Simulation summary

[rVV10] Mo₃NbSe₄Te₄ in P3m1, vanadium dopant on a Mo site (next to 6 Se), substitution level 1/9: density of electronic states g(E) within roughly 0.4 eV on either side of the Fermi level = 0.485 states/eV per atom